Calculated properties

Calculations on Ir3Pt(0001) in #194 (6.7 Å film) with rVV10 yield a computed band-gap energy of 0.00 eV. Calculations on AlB2N3(100) in #44 (5.5 Å film) with LDA yield an ionization potential (IP) of 6.05 eV. Calculations on zinc on the lithium site in LiRuGa4 in #123 (1 in 4) with PBE yield a density of states N(E) averaged over approximately EF ± 0.4 eV of 0.358 states/eV per atom. Calculations on PtAu3(010) in #12 (4.3 Å film) with PBEsol yield an electron work function of 5.25 eV. Calculations on pyrite-type osmium disulfide(001) in #205 (11.3 Å film) with PBE yield a conduction band minimum below the vacuum level of 4.56 eV. Calculations on a neutral vacancy on the silicon sublattice (site 2 of 7) in Ge5Si7 in #8 (36-atom cell, Ge-rich) with SevenNet-l3i5 (machine-learned potential) yield a formation energy E_f of 2.07 eV. Calculations on WMo6(001) in #12 (15.7 Å film) with r2SCAN yield an electron work function of 3.80 eV. With LAK, we obtain for a sheet of ordered BiSbTe1.5Se1.5 (remark: doubtful: it includes the strain energy of another functional's geometry) a mixing energy relative to isostructural BiSbTe3 and BiSbSe3 sheets of 15.00 meV per atom.